First-principles data

* RuIrCu2Al8 [No. 89]: r²SCAN density of states within about 0.4 eV of the Fermi energy 0.400 states/eV per atom